DFT results

crystal  space group  case  theory  remark  result
Al<sub>3</sub>V  No. 139  D0₂₂-type, tensile strain along [001] with all other stress components relaxed  r2SCAN  run without spin, though a magnetic state lies lower at the highest stress  lateral strain normal to both the tensile axis and [100] at 1% elongation -0.1 %; lateral strain normal to both the tensile axis and [100] at 2.5% elongation -0.3 %; lateral strain normal to both the tensile axis and [100] at 5% elongation -0.6 %; lateral strain normal to both the tensile axis and [100] at 7.5% elongation -0.8 %; lateral strain normal to both the tensile axis and [100] at 10% elongation -0.9 %; lateral strain normal to both the tensile axis and [100] at 12.5% elongation -1.0 %
Al<sub>3</sub>Nb  No. 139  D0₂₂-type, tensile strain along [100] with all other stress components relaxed  r2SCAN  -  lateral strain normal to both the tensile axis and [010] at 1% elongation -0.1 %; lateral strain normal to both the tensile axis and [010] at 2.5% elongation -0.2 %; lateral strain normal to both the tensile axis and [010] at 5% elongation -0.4 %; lateral strain normal to both the tensile axis and [010] at 7.5% elongation -0.5 %; lateral strain normal to both the tensile axis and [010] at 10% elongation -0.5 %; lateral strain normal to both the tensile axis and [010] at 12.5% elongation -0.4 %
Al<sub>3</sub>Sc  No. 221  L1₂ structure, uniaxial-stress compression along [110]  r2SCAN  -  transverse strain perpendicular to the loading direction and to [001] at 0.8% compressive strain 0.1 %; transverse strain perpendicular to the loading direction and to [001] at 2% compressive strain 0.3 %; transverse strain perpendicular to the loading direction and to [001] at 4% compressive strain 0.7 %; transverse strain perpendicular to the loading direction and to [001] at 6% compressive strain 0.9 %; transverse strain perpendicular to the loading direction and to [001] at 8% compressive strain 1.2 %; transverse strain perpendicular to the loading direction and to [001] at 10% compressive strain 1.5 %
CNb  No. 225  under uniaxial tension along [111], all other stress components relaxed  r2SCAN  past the first instability in r2SCAN  lateral strain normal to both the tensile axis and [1-10] at 27.5% elongation -5.2 %; lateral strain normal to both the tensile axis and [1-10] at 30% elongation -5.8 %; lateral strain normal to both the tensile axis and [1-10] at 32.5% elongation -6.4 %; lateral strain normal to both the tensile axis and [1-10] at 35% elongation -7.0 %; lateral strain normal to both the tensile axis and [1-10] at 37.5% elongation -7.7 %; lateral strain normal to both the tensile axis and [1-10] at 40% elongation -8.6 %
SiO2  P41212  α-cristobalite structure, in tension along [100], other stresses relaxed  r2SCAN  -  lateral strain normal to both the tensile axis and [010] at 32.5% elongation -17.3 %; lateral strain normal to both the tensile axis and [010] at 35% elongation -19.1 %; lateral strain normal to both the tensile axis and [010] at 36.7% elongation -20.1 %; lateral strain normal to both the tensile axis and [010] at 37.1% elongation -20.3 %; lateral strain normal to both the tensile axis and [010] at 37.5% elongation -20.5 %; lateral strain normal to both the tensile axis and [010] at 38.1% elongation -20.5 %
OZn  No. 186  WZ, [2-1-13] tension, other σ<sub>ij</sub> = 0  r2SCAN  -  lateral strain normal to both the tensile axis and [01-10] at 1% elongation -0.4 %; lateral strain normal to both the tensile axis and [01-10] at 2.5% elongation -1.1 %; lateral strain normal to both the tensile axis and [01-10] at 5% elongation -2.3 %; lateral strain normal to both the tensile axis and [01-10] at 7.5% elongation -3.6 %; lateral strain normal to both the tensile axis and [01-10] at 10% elongation -5.1 %; lateral strain normal to both the tensile axis and [01-10] at 12.5% elongation -6.7 %
FLi  No. 225  under uniaxial tension along [100], all other stress components relaxed  r2SCAN  past the first instability in r2SCAN  transverse strain ε_[010] under an applied tensile strain of 10% -2.0 %; transverse strain ε_[010] under an applied tensile strain of 12.5% -2.4 %; transverse strain ε_[010] under an applied tensile strain of 15% -2.7 %; transverse strain ε_[010] under an applied tensile strain of 17.5% -3.0 %; transverse strain ε_[010] under an applied tensile strain of 20% -3.2 %; transverse strain ε_[010] under an applied tensile strain of 22.5% -3.4 %
GaN  No. 186  ordered substitutional alloy with Si occupying 1/8 of the Ga sites, wurtzite-type, uncharged Ga<sub>7</sub>SiN<sub>8</sub> cell in space group P3m1, [0001] tensile loading with all other stresses relaxed to zero  r2SCAN  -  transverse strain ε_[2-1-10] under an applied tensile strain of 1% -0.2 %; transverse strain ε_[2-1-10] under an applied tensile strain of 2.5% -0.6 %; transverse strain ε_[2-1-10] under an applied tensile strain of 5% -1.1 %; transverse strain ε_[2-1-10] under an applied tensile strain of 7.5% -1.5 %; transverse strain ε_[2-1-10] under an applied tensile strain of 10% -1.8 %; transverse strain ε_[2-1-10] under an applied tensile strain of 11.9% -2.0 %
W  No. 223  A15 phase, under uniaxial tensile stress along [110]  r2SCAN  past the first instability in r2SCAN  lateral strain normal to both the tensile axis and [001] at 17.5% elongation -7.1 %; lateral strain normal to both the tensile axis and [001] at 20% elongation -8.1 %; lateral strain normal to both the tensile axis and [001] at 22.5% elongation -9.2 %; lateral strain normal to both the tensile axis and [001] at 25% elongation -10.5 %
GaSb  No. 216  under uniaxial tension along [210], all other stress components relaxed  r2SCAN  -  transverse strain ε_[001] under an applied tensile strain of 1% -0.4 %; transverse strain ε_[001] under an applied tensile strain of 2.5% -0.9 %; transverse strain ε_[001] under an applied tensile strain of 5% -1.8 %; transverse strain ε_[001] under an applied tensile strain of 7.5% -2.8 %; transverse strain ε_[001] under an applied tensile strain of 10% -3.8 %; transverse strain ε_[001] under an applied tensile strain of 12.5% -4.9 %
Al<sub>2</sub>Pt  No. 225  fluorite structure, uniaxial tension along [210], all other stress components relaxed  r2SCAN  past the first instability in r2SCAN  lateral strain normal to both the tensile axis and [001] at 10% elongation -2.9 %; lateral strain normal to both the tensile axis and [001] at 12.5% elongation -3.4 %; lateral strain normal to both the tensile axis and [001] at 15% elongation -4.1 %; lateral strain normal to both the tensile axis and [001] at 17.5% elongation -4.6 %; lateral strain normal to both the tensile axis and [001] at 20% elongation -5.1 %; lateral strain normal to both the tensile axis and [001] at 22.5% elongation -5.6 %
SnO2  P42/mnm  rutile-type structure, in tension along [001], other stresses relaxed  r2SCAN  -  transverse strain ε_[100] under an applied tensile strain of 1% -0.3 %; transverse strain ε_[100] under an applied tensile strain of 2.5% -0.9 %; transverse strain ε_[100] under an applied tensile strain of 5% -1.7 %; transverse strain ε_[100] under an applied tensile strain of 7.5% -2.5 %; transverse strain ε_[100] under an applied tensile strain of 10% -3.2 %; transverse strain ε_[100] under an applied tensile strain of 12.5% -4.0 %
AlNi  No. 221  stretched along [100] with all other stress components relaxed to a constant 2 GPa hydrostatic tension, stress and strain in excess of their hydrostatic values  r2SCAN  -  transverse strain ε_[010] under an applied tensile strain of 15% -5.5 %; transverse strain ε_[010] under an applied tensile strain of 17.5% -6.3 %; transverse strain ε_[010] under an applied tensile strain of 20% -7.1 %; transverse strain ε_[010] under an applied tensile strain of 22.5% -7.8 %; transverse strain ε_[010] under an applied tensile strain of 25% -8.5 %; transverse strain ε_[010] under an applied tensile strain of 27.5% -9.0 %
Al<sub>2</sub>MgO<sub>4</sub>  No. 227  spinel, [111] tension, all other stress components relaxed  r2SCAN  -  transverse strain ε_[1-10] under an applied tensile strain of 15% -1.6 %; transverse strain ε_[1-10] under an applied tensile strain of 17.5% -1.5 %; transverse strain ε_[1-10] under an applied tensile strain of 20% -1.3 %; transverse strain ε_[1-10] under an applied tensile strain of 22.5% -1.0 %; transverse strain ε_[1-10] under an applied tensile strain of 25% -0.8 %